DFT results

[SOGGA] HfNb2AlC2 (#194): energy of formation = -0.74 eV/atom